Calculated properties

HISS gives a pair made of substitutional S and substitutional Se in c-silicon (total magnetic moment 1 μB for q = +1 and 0 μB for q = 0) (remark: depends on the cell's size; this method missed its lab check) a (1+/0) level relative to the valence band maximum of 1.31 eV and a donor ionization energy (1+/0) of 0.11 eV.
DD-RSH-CAM gives Cu on Y's site in YAG (Y3Al5O12) [Ia-3d] (remark: less sure for a partly filled d or f shell; the host's gap may be too wide; this method missed its lab check) an acceptor ionization energy (0/1-) of 2.60 eV, a (0/1-) level's depth below the conduction band minimum of 5.47 eV, a (1-/2-) level relative to the valence band maximum of 5.95 eV and a (1-/2-) level's depth below the conduction band minimum of 2.13 eV.
dielectric-dependent range-separated hybrid r2SCAN predicts that Si substituting for Se in freestanding pentagonal-structured monolayer PdSe2 (remark: such values missed their lab check) has an acceptor ionization energy (0/1-) of 2.41 eV, a (0/1-) level's depth below the conduction band minimum of 0.39 eV and a charge-state transition energy E(0/-1) on the absolute vacuum scale of -3.89 eV.
DD-RSH-CAM predicts that a Ca-on-Ti substitution in tetragonal perovskite lead titanium oxide has a (0/2-) level relative to the valence band maximum of 0.59 eV and a (0/2-) level's depth below the conduction band minimum of 3.27 eV.